C replacing one Si atom near the interface of the SiO₂/Si(001) stack after H addition, 3.8 Å from interface 1 on the Si side by DFT-HSE06 (remark: one site in one model; this method missed its lab check) → 0/-1 CTL with respect to the VBM of Si 1.02 eV